Calculated properties

We ran HSE06 hybrid DFT on the (100) surface plane of Ca6ZnAl [#139] (film thickness 10.5 Å) and found that its electron work function is 2.97 eV. When a (10-10)-cut slab of Pd4Cu3Ga2 (~7 Å thick, indexed on the ordered crystal's axes, outermost Cu replaced by Ag) is calculated with HSE06 hybrid DFT, the electron work function is 4.25 eV. We ran r²SCAN+SOC on the (100) surface plane of ordered Ba0.5Ca0.5 [#129] (film thickness 9.3 Å) and found that its electron work function is 2.49 eV. When the (010) surface plane of Sc6Ge2PTe3 [#12] (film thickness 11.8 Å) is calculated with r²SCAN+D3(BJ)-ATM+SOC, the electron work function is 3.99 eV. We ran r²SCAN+D4+SOC on the (110) surface of La2Sb [Pnma] (8.1 Å film) and found that its electron work function is 2.87 eV. We ran HSE06 hybrid DFT on the (100) surface plane of Ta4FeCo [#97] (film thickness 12.1 Å) and found that its electron work function is 3.41 eV. When the (001) surface plane of TiW2 [#139] (film thickness 9.5 Å) is calculated with WC, the electron work function is 4.14 eV. When the (0001) surface plane of Ni6ZnGa8 [#148] (film thickness 9.7 Å) is calculated with GGA-PBEsol, the electron work function is 4.48 eV.